DFT results

second intermediate in the aqueous cleavage of the Ge-N bond of Ge(OH)3-NHGe(OH)3 (a cluster model of the oxidised surface of a nitride of Ge) by H2O2 (keeping its O-O bond), 3 further explicit waters, etchant at 1 mol/L, associative path; at this point: adduct
functional: B3LYP-D4/C-PCM
Ge-N distance (bond to the leaving group): 2.085 Å

third transition state in the aqueous cleavage of the Ge-N bond of Ge(OH)3-NH2 (a cluster model of the oxidised surface of a nitride of Ge) by acid hydrolysis with H3O⁺, 3 further explicit waters, etchant at 1 mol/L, associative path; at this point: Ge-N breaks
functional: B3LYP-D4/C-PCM
Ge-N distance (bond to the leaving group): 3.052 Å
magnitude of the imaginary frequency: 140 cm-1